Simulation summary

## Ga-Zn-O in the amorphous phase (Ga:Zn at. ratio 1:1), Zn atom (bonded to 4 O; 3.83 Å from the defect) at an O vacancy (charge 0; the missing O was bonded to 1 Ga and 3 Zn; nearest metals Zn at 1.4 Å, Zn at 1.8 Å, Zn at 2.1 Å, Ga at 2.2 Å and Ga at 3.5 Å)
HSE06 on r2SCAN geometries results
remark: such values missed their lab check; a learned potential made the glass
quadrupole coupling C_Q of ⁶⁷Zn: -25.4 MHz

## thermal ALD of W on W(110) using W(CH₃)₆ and O₂, doses: 10 Pa for 2 s then 100 Pa for 10 s, with 5 s purges
a mean-field microkinetic model on r2SCAN+rVV10//rev-vdW-DF2 (worse than guessing on published processes) results
remark: this model missed its lab check; the growth of metal is probably false, as such processes give oxides; the model has no sink for the precursor's carbon, so any that stays limits growth; saturation is unsure, as dense layers rebuild the surface; self-limited growth, with solid W17O47 favoured
net W growth per cycle (100 °C): 2.2 atoms/nm²
net W growth per cycle (200 °C): 2.2 atoms/nm²

## clean (001)-oriented β-Mo₂N slab, etch step ClF3(g) → Cl (on 2 Mo) + 3 F (each on 1 Mo) (ClF3 breaking its Cl-F bond), 1.44 nm² surface cell
rev-vdW-DF2//r2SCAN+rVV10 results
remark: not checked against measurements; its electronic state is in doubt; r2SCAN+rVV10's magnetism here may be an artefact; the surface is metastable, as it has a lower form
reaction energy (from the separated reactants to the product): -12.14 eV

## rock-salt BaO supercell with 1 of its 16 Ba atoms replaced by Ca, R3m, fully optimized at zero pressure, pseudocubic axes ordered a ≤ b ≤ c, single-domain fixed-cell response at 0 K
r2SCAN+rVV10 with PBEsol's Born charges and ε∞ results
remark: this method missed its lab check; a very soft mode makes the permittivity uncertain along one axis; the cell is polar, so this may be a frozen ferroelectric's response
lowest principal static permittivity: 68.2
middle principal static permittivity: 108
highest principal static permittivity: 108

## RuTi (space group Pm3̄m), V_Ti–N complex, N neighbors: 1 Ru + 4 Ti, one Ru relocated (Ru site → Ti site), incl. vacancy formation energy, μ(N) from N₂(g), μ(Ti) from elemental Ti
r2SCAN meta-GGA results
remark: not checked against measurements
solution energy (without zero-point energy): 3.23 eV
solution energy (with zero-point energy): 3.26 eV

## osmium (space group P6₃/mmc), vacancy-assisted iron migration, on the Os sublattice, in a pair with one Os vacancy
PBEsol on r2SCAN geometries results
remark: the same calculation in r2SCAN missed its lab check on differences between solutes
activation energy of diffusion with equilibrium vacancies: 6.39 eV
activation energy of diffusion at a fixed vacancy concentration: 2.91 eV

## reaction H₂* → 2 H* on Si-precovered (8.9 nm⁻²), Si-terminated Mo₃Si(110), surface cell area 1.35 nm²
rev-vdW-DF2 results
remark: DFT didn't follow the whole path
H-H distance in the transition state (breaking bond): 0.77 Å
magnitude of the transition state's imaginary frequency (rigid slab): 459 cm-1
net Bader charge on the adsorbate in the transition state: -0.03 e
zero-point correction to the forward barrier: 0.02 eV

## In-Ga-O in the amorphous phase (In:Ga at. ratio 1:1), O atom (neighbours Ga at 1.84 Å (which has 4 O), Ga at 1.84 Å (4 O), In at 2.16 Å (6 O); 3.86 Å from the defect) at an O vacancy (charge 0; the missing O was bonded to 1 In and 2 Ga; nearest metals Ga at 1.4 Å, In at 1.9 Å, Ga at 2.2 Å, In at 3.6 Å and Ga at 3.7 Å)
r2SCAN with half a core hole results
remark: such values missed their lab check; a learned potential made the glass
shift of the onset of the O K-edge absorption (relative to the same atom without the defect): 0.47 eV
shift of the centroid of the O K-edge absorption (relative to the same atom without the defect): 0.17 eV

## amorphous oxide with a metal composition of In:Ga:Zn = 1:3:2, Ga atom (bonded to 5 O; 3.73 Å from the defect) at an O vacancy (charge 0; the missing O was bonded to 1 In and 2 Ga; nearest metals Ga at 1.6 Å, Ga at 1.8 Å, In at 2.5 Å, Ga at 3.0 Å and Zn at 3.2 Å)
LAK on r2SCAN geometries results
remark: such values missed their lab check; a learned potential made the glass
quadrupole coupling C_Q of ⁷¹Ga: 6.3 MHz

## zinc-blende GaP (space group F-43m), Cd on Ga's site next to Zn on Ga's site, charge -1, spin 1/2, about Cs symmetry, nucleus: P with 4 Ga at 2.35 to 2.37 Å, 3.73 Å from the atom with the most spin, mean of 2 alike
r2SCAN on HSE06 geometries results
net spin on the atom (in its Voronoi cell): 0.026 electrons

## La₂O₃(0001) (hexagonal, hydroxylated, 10.0 OH/nm²), surface O atom (bonded to 3 La, and to Zr of the adsorbate; 0.4 Å below the adsorbate-free surface's top heavy atom) beside the adsorbed product of the step O-Zr(C5H5)(NMe2)2* + H2O → O-Zr(C5H5)(NMe2)(OH)* + HNMe2 (earlier: ZrCp(NMe2)3 binds at O-H and loses NMe2 as HNMe2), 0.83 nm⁻² coverage
r2SCAN on r2SCAN+rVV10 geometries results
remark: one of several forms of this termination; the surface is metastable, as it has a lower form; the product may have lower forms; a little less sure, as it converged slowly
Bader charge of O (with the core hole, counting its charge): -0.80 e

## SiHCl3 adsorbed on Ru/Si-terminated CsCl-type RuSi(110) precovered with 3.1 PF3 per nm², surface cell area 0.97 nm²
optB88-vdW//rev-vdW-DF2 results
remark: the same calculation in rev-vdW-DF2 missed its lab check on clean surfaces
adsorption energy (negative if bound): -0.62 eV